cubic Mo [Im-3m], unsupported 0.63-nm-thick nanosheet with (100) faces, made, 4 atomic layers, with 10.1 Cl atoms/nm² adsorbed in an ordered layer on the top face | PBEsol on rescaled r2SCAN geometries | electronic density of states D(EF) per atom of the conducting material: 0.558 states/(eV atom)
cubic Ir [Fm-3m], unsupported 0.68-nm-thick nanosheet with (110) faces, made, 5 atomic layers, with 9.5 N atoms/nm² adsorbed in an ordered layer on the top face | RPBE on rescaled r2SCAN geometries | electronic density of states D(EF) per atom of the conducting material: 1.51 states/(eV atom)
cubic RuAl [Pm-3m], randomly distributed substitutional Cl on Ru sites, 11.8 per 100 lattice sites, or 24% of the Ru sites | r2SCAN on PBEsol geometries (remark: the lattice partly rebuilt itself on relaxing) | electronic density of states at the Fermi energy, N(EF): 0.32 states/(eV atom)
cubic Cu [Fm-3m], unsupported 1.24-nm-thick nanosheet with (111) faces, made, 6 atomic layers, with 9 O atoms/nm² adsorbed in an ordered layer on the top face | RPBE on rescaled r2SCAN geometries (remark: functionals differ widely on its moments) | electronic density of states D(EF) per atom of the conducting material: 0.381 states/(eV atom)
CoSi2 [Fm-3m], randomly placed C atoms on Si sites, 5.8 per 100 lattice sites, or 9% of the Si sites | r2SCAN on PBEsol geometries (remark: many defects may have changed form on relaxing; not fully relaxed) | electronic density of states at the Fermi energy, N(EF): 0.26 states/(eV atom)
orthorhombic TiSi2 [Fddd], unsupported 1.07-nm-thick nanosheet with (001) faces, made, with a the shortest axis and c the longest, 5 atomic layers, with 5.1 N atoms/nm² adsorbed in an ordered layer on the top face | RPBE on rescaled r2SCAN geometries | electronic density of states D(EF) per atom of the conducting material: 0.497 states/(eV atom)
NiSi2 [Fm-3m], free-standing 1.14 nm thick (110) film, 6 atomic layers | PBEsol on rescaled r2SCAN geometries | electronic density of states at the Fermi energy, N(EF): 0.225 states/(eV atom)